Formula	Symmetry	Case	Functional	Remark	Result
amorphous In-Zn oxide (In:Zn = 5:1)	-	O atom (bonded to 2 In and 2 Zn; 3.02 Å from the defect) at interstitial H (charge -1; as H on metal; nearest metals In at 1.8 Å, Zn at 1.9 Å, In at 2.8 Å, Zn at 2.9 Å and In at 2.9 Å)	r2SCAN	not checked against measurements; a learned potential made the glass; usually not the lowest form at this charge; without the cell's charged background, about 0.2 eV higher per unit of positive charge; with the core hole its sign may differ	initial-state O 1s binding energy relative to the average for oxygen in the defect-free film -0.09 eV; change in the atom's initial-state O 1s binding energy on introducing the defect 0.04 eV
O on Te's site beside O on Te's site in the same plane in free-standing monolayer 2H-MoTe<sub>2</sub>	-	-	HSE06	a lower bound, as the guest's own compounds aren't counted; not checked against measurements	E<sub>f</sub> (q = 0, Mo-rich, μ_O from O<sub>2</sub> gas) -3.65 eV; E<sub>f</sub> (q = 0, Te-rich, μ_O from O<sub>2</sub> gas) -2.65 eV
gallium nitride (GaN)	-	complex of a missing Ga atom and S substituting for N, charge +1, spin 3/2, about C3v symmetry, nucleus: Ga with 4 N at 1.94 to 1.95 Å, 3.49 Å from the atom with the most spin, mean of 3 alike	HSE06	the ground state is unsure; the isotropic part lacks core polarization	smallest-magnitude principal value of the ⁶⁹Ga hyperfine tensor -1.94 MHz; ⁶⁹Ga A-tensor eigenvalue of intermediate magnitude -2.45 MHz; ⁶⁹Ga principal hyperfine coupling constant (largest in magnitude) -2.58 MHz
β-Si<sub>3</sub>N<sub>4</sub>(0001) (NH<sub>2</sub>: 6.0/nm², NH: 6.0/nm²)	-	reaction N-H* + N-InMe2* → (N)2InMe* + CH4 (later ligand exchange; following N-H* + InMe3 → N-InMe2* + CH4; the grafted In is bonded to one N and two NH2 of the surface), 1.50 nm² cell	HSE06-D3(BJ)//r2SCAN+rVV10	r2SCAN+rVV10 missed its lab check on barriers	activation energy 1.35 eV; reverse barrier from the adsorbed products 1.70 eV
diamond (carbon)	-	complex of substitutional Mg and substitutional Ge, charge +1, spin 1/2, about Cs symmetry, nucleus: Ge with 4 C at 1.85 to 2.35 Å and 1 Mg at 2.25 Å, part of the defect, 2.45 Å from the atom with the most spin	HSE06	the isotropic part lacks core polarization	⁷³Ge A-tensor principal component with the smallest absolute value 21.6 MHz; germanium-73 hyperfine tensor eigenvalue with the middle absolute value 22.8 MHz; largest-magnitude principal value of the ⁷³Ge hyperfine tensor 25.8 MHz
hydroxylated monoclinic HfO2(-111), with 2.3 terminal OH, 2.3 bridging OH and 2.3 H2O per nm²	-	reaction O-H* + Hf(NMe2)4 → O-Hf(NMe2)3* + HNMe2 (first ligand exchange), 1.31 nm² cell	r2SCAN+rVV10	charges from the smooth valence density	transition-state Bader charge of the reacting hydrogen atom 0.64 e; transition-state Bader charge of the reacting hafnium atom 2.45 e; transition-state Bader charge of the reacting nitrogen atom -1.30 e
F interstitial in an Ru(0001)/amorphous Al<sub>2</sub>O<sub>3</sub>/Ru(0001) stack	-	8.2 Å from the electrode's outer plane at interface 1, in the amorphous Al2O3, 10.5×10¹³ per cm²	LAK	one site in one model; includes a wider rearrangement of the stack; a lone defect's would differ; far spins add noise; only one void was searched; not checked against measurements	defect formation energy at the electrode Fermi level, referenced to F<sub>2</sub> molecules -4.30 eV
Ta2N	P-31m	Cd migration by the vacancy mechanism, on Ta's site, paired with a vacancy of Ta, rich limits set by the pure elements or spontaneous vacancies, ignoring other compounds	r2SCAN	this method missed its lab check; diffusion in real samples may be far faster	Ta-rich activation energy for diffusion via equilibrium vacancies 6.06 eV; N-rich activation energy for diffusion via equilibrium vacancies 4.52 eV
gallium phosphide (GaP)	-	complex of a H interstitial defect and a missing Ga atom, charge 0, spin 1, about C3v symmetry, nucleus: Ga with 4 P at 2.36 Å, 4.6 Å from the atom with the most spin, mean of 3 alike	r2SCAN on HSE06 geometries	the isotropic part lacks core polarization; in a test radical the isotropic part was over 25% off the all-electron value	⁶⁹Ga isotropic hyperfine coupling -5.94 MHz; axial hyperfine coupling constant b of ⁶⁹Ga (with A∥ = a + 2b) -0.20 MHz
vacuum-separated ZrO<sub>2</sub> (100) slab containing 6 cation planes and constructed from the cubic structure (space group Fm-3m)	-	with 2 H2O taken up on each face per 26 Å² cell	one-shot HSE06 on r2SCAN+rVV10 orbitals and geometries	not checked against measurements	polymorph energy of the bulk from which the slab was cut, measured from the monoclinic (P21/c) bulk 174.4 meV per cation
the aqueous cleavage of the B-O bond of B(OH)2-OSi(OH)3 (a cluster model of borosilicate glass) by water	-	no further explicit waters, etchant at 1 mol/L, direct path with no adduct	ωB97M-V/SMD//B3LYP-D4	this method missed its lab check	gas-phase electronic term ΔE‡_gas of the Gibbs energy of activation at 25 °C 135.9 kJ mol⁻¹; continuum solvation correction ΔΔG_solv to the free-energy barrier at 25 °C -33.2 kJ mol⁻¹; vibrational zero-point term in the activation Gibbs energy at T = 25 °C 9.0 kJ mol⁻¹; thermal enthalpy contribution to the Gibbs free energy of activation at 25 °C -5.0 kJ mol⁻¹; −TΔ‡S (25 °C) 33.6 kJ mol⁻¹
sapphire (alumina)	-	complex of C substituting for O and C substituting for O, in its lowest form at each charge	HSE06	the supercell may bias an open shell's anisotropy; not checked against measurements	lowest principal elastic dipole moment at charge 0 (positive sign: defect expands the lattice) 1.5 eV; median of the three elastic dipole tensor eigenvalues for the defect with charge 0 (positive when the crystal tends to expand) 19.5 eV; largest principal value of the elastic dipole tensor in charge state 0 (positive for lattice expansion) 22.2 eV
TS of the protolysis GeH<sub>4</sub>(g) + CH<sub>3</sub>CH(CH<sub>3</sub>)OH(g) → GeH<sub>3</sub>OCH(CH<sub>3</sub>)<sub>2</sub>(g) + H<sub>2</sub>(g)	-	singlet path	ωB97X-D3(BJ)	-	forming H–H bond length 1.12 Å; Mayer bond order (MBO) of the H–H bond being formed 0.43
a-Ga-Zn-O (cation ratio Ga:Zn = 1:5)	-	11 O atoms (those within 4 Å of the defect) at interstitial H (charge -1; as H on metal; nearest metals Zn at 1.7 Å, Zn at 2.0 Å, Zn at 2.4 Å, Zn at 2.5 Å and Zn at 2.9 Å)	r2SCAN	not checked against measurements; a learned potential made the glass; usually not the lowest form at this charge; without the cell's charged background, about 0.2 eV higher per unit of positive charge	initial-state contribution to the mean oxygen 1s binding-energy shift from the same atoms in the absence of the defect -0.09 eV
rock salt-type AlN:Zn,Ge (25% Zn, 25% Ge, relative to all cations)	-	stress-free, one quasi-random Al24Zn12Ge12N48 cell	r2SCAN+rVV10	-	ECN of N 5.7; mean bond distance of N to its bonded neighbours 2.055 Å
bare θ-TaN(0001), ending in Ta	-	Cl atom (bonded to 3 Ta of the surface; one of 3 alike) of reacted MoCl5 (split into Cl2Mo (on Ta) and 3 × Cl (on Ta)), coverage 1.12 per nm²	RPBE ΔSCF on r2SCAN+rVV10 geometries	not checked against measurements; the surface is metastable, as it has a lower form; other products may be lower	Cl 2p3/2 BE shift (after adding the work function of the surface without adsorbates, reference: Cl attached to H in HCl vapor) -2.26 eV
ferroelectric Pca2_1 Hf<sub>0.5</sub>Zr<sub>0.5</sub>O<sub>2</sub>(001) film sandwiched between W(110) electrodes under short-circuit conditions	-	8 cation planes thick, ordered alloy, bcc W strained to fit the film, single domain, polarization counted from cubic fluorite, with Ge in place of all the outermost cations at its top interface, polarized away from the top interface, planes counted from the interface that the polarization points away from	r2SCAN+rVV10	not checked against measurements; an interface reacted	average cation charge from Bader analysis in cation layer 1 1.57 e; average cation charge from Bader analysis in cation layer 2 2.68 e; average cation charge from Bader analysis in cation layer 3 2.67 e; average cation charge from Bader analysis in cation layer 4 2.67 e; average cation charge from Bader analysis in cation layer 5 2.67 e; average cation charge from Bader analysis in cation layer 6 2.67 e
zirconium (Zr)	P6<sub>3</sub>/mmc, #194	F–vacancy complex, F next to 5 Zr, including the vacancy's formation, F taken from F2 gas	PBEsol on rescaled r2SCAN geometries	not checked against measurements	dissolution energy neglecting zero-point vibrations -2.14 eV; E<sub>sol</sub> incl. r2SCAN ZPE -2.12 eV
silicon (Si)	-	complex of a Ni interstitial defect and substitutional Ga, charge 0, spin 1/2, about Cs symmetry	HSE06	-	total net spin on gallium atoms 0.10 electrons; total net spin on nickel atoms 0.47 electrons; total net spin on silicon atoms 0.43 electrons
freestanding (100)-oriented tetragonal Hf<sub>0.5</sub>Zr<sub>0.5</sub>O<sub>2</sub> (P42/nmc) thin film with a thickness of 8 cation layers	-	indexed on a 3.6 × 3.6 × 5.2 Å cell, Hf and Zr in alternate planes, with 1 × (O added as a peroxide) on each face per 37 Å² cell	LDA on r2SCAN+rVV10 geometries	not checked against measurements	polymorph energy of the bulk from which the slab was cut, measured from the monoclinic (P21/c) bulk 84.5 meV per cation
gas-phase reaction MoH2Cp2 + Si(NH2)(OSiH3)3 → MoH(NH2)Cp2 + SiH(OSiH3)3	-	second reactant: a molecular model of an amino group on oxide; surface modeled: silicon oxynitride	PW6B95-D3(BJ)//ωB97X-D3(BJ)	not checked against measurements	ΔH<sub>rxn</sub> at 298 K 132.9 kJ mol⁻¹
reactant complex of the gas-phase ligand exchange Ni(acac)2 + Si2H6 → NiH(acac) + CH3C(O)CHC(CH3)OSiH2SiH3	-	triplet; acac: acetylacetonate	ωB97X-D3(BJ)	-	Ni–O separation for the bond that undergoes scission in the reaction 1.94 Å; Mayer bond order of the Ni–O bond broken in the reaction 1.00; Si–H separation for the bond that undergoes scission in the reaction 1.50 Å; Mayer bond order of the Si–H bond broken in the reaction 0.81; d(Ni–H) for the bond formed by the reaction 2.02 Å; Ni-H Mayer bond order (bond formed by the reaction) 0.15
molybdenum (Mo)	Im-3m, #229	brittle cleavage along a (100) sheet of Cr solutes occupying Mo lattice sites, 2.52 Cr per nm² or 1 per 4 primitive cells of the plane, neutral cell, cut between atomic planes 1.58 Å apart	PBEsol on rescaled r2SCAN geometries	not checked against measurements; may be of another magnetic state	relaxed work of separation W<sub>sep</sub> (both surfaces combined) 6.97 J/m^2
zinc selenide (ZnSe)	-	Ti substituting for Zn, net spin 1 μB at charge +1 and 2 μB at charge 0	HISS	such barriers missed their lab check, and real ones can be far lower	classical electron-capture energy barrier from the crossing of the configuration-coordinate curves, initial charge +1 0.97 eV; Marcus activation energy for electron capture by the defect in charge state +1 0.90 eV; classical h⁺ capture barrier (CCD curve crossing, q<sub>initial</sub> = 0) 0.71 eV; Marcus-theory energy barrier to hole capture, initial charge 0 0.66 eV
gas-phase complex formed between Ga(C<sub>2</sub>H<sub>5</sub>)<sub>3</sub> and CH<sub>3</sub>C(O)OH before protolysis releases C<sub>2</sub>H<sub>6</sub> and leaves Ga(CH<sub>3</sub>C(O)O)(C<sub>2</sub>H<sub>5</sub>)<sub>2</sub>	-	singlet	ωB97X-D3(BJ)	-	d(H–C) for the bond formed by the reaction 2.04 Å; H-C Mayer bond order (bond formed by the reaction) 0.08
zinc-blende ZnS	F-43m	vanadium (V, which isn't a vacancy) on Zn's site	DD-RSH-CAM	this method missed its lab check on levels	spectral width of the emission at T = 300 K (h⁺ capture, initial q = 0) 0.41 eV
2H-tungsten diselenide	-	complex of N substituting for Se and Cl substituting for Se, 2H polytype, at the measured lattice, charge 0, C3v symmetry, local vibrational mode: the highest of 3, 2-fold degenerate	r2SCAN	-	harmonic vibrational frequency 613 cm^-1; harmonic frequency from the reduced set of displacements used to compare functionals 616 cm^-1; harmonic LVM frequency (defect nitrogen as ¹⁵N instead of ¹⁴N) 593 cm^-1
pentatitanium trisilicide (Ti<sub>5</sub>Si<sub>3</sub>)	P6<sub>3</sub>/mcm, #193	C at a vacancy trap on the Ti sublattice, the lowest of the inequivalent Ti sites, C next to 5 Ti	r2SCAN	rough, from a coarse k-mesh	defect relaxation volume 0.6 Å3
second transition state in the aqueous cleavage of the In-O bond of In(OH)2(H2O)-OSi(OH)3 (a cluster model of a silicate of In) by HF with H3O⁺	-	3 further explicit waters, etchant at 1 mol/L, its parts already together, a path on which the metal first binds the new group; at this point: 2 H transfers	ωB97M-V/SMD//B3LYP-D4	-	In–O(leaving group) Wiberg bond index 0.35; IAO charge on the central In atom 1.63 e; charge of the departing O atom in the intrinsic atomic orbital basis -0.98 e
elementary step AlH(CH<sub>3</sub>)<sub>2</sub>* → AlH(CH<sub>3</sub>)* + CH<sub>3</sub>* on the Al/Sc termination of Al<sub>3</sub>Sc(111) in the presence of 10.3 preadsorbed Sc atoms/nm²	-	1.16 nm² cell	optB88-vdW//rev-vdW-DF2	the same calculation in rev-vdW-DF2 missed its lab check on clean surfaces' barriers; the program warned about an electronic state; further bonds break past the saddle	E<sub>TS</sub> − E(gas-phase reactant) -2.49 eV
4-layer MoS<sub>2</sub> with AbA BaB AcA CaC stacking	-	sites lettered from the bottom, anions in capitals	optB86b-vdW	not checked against measurements; this method probably binds layers somewhat too strongly	interlayer adhesion energy per interface 25.30 meV/Å²
gaseous MoO2(Si(OH)3)Br	-	-	ωB97X-D3(BJ)	a species has a lower, rearranged form	permanent dipole moment 2.02 D